DFT results

Ag2AlSbTe4 (space group I-4, No. 82) by r2SCAN+rVV10 → ⟨V_Bader⟩(Ag) 25.7 Å³, ⟨V_Bader⟩(Al) 8.8 Å³, ⟨V_Bader⟩(Sb) 33.2 Å³, ⟨V_Bader⟩(Te) 43.4 Å³
Fe2PdPt3 (space group Fddd) by r2SCAN → ⟨V_Bader⟩(Fe) 10.2 Å³, ⟨V_Bader⟩(Pd) 14.2 Å³, ⟨V_Bader⟩(Pt) 17.3 Å³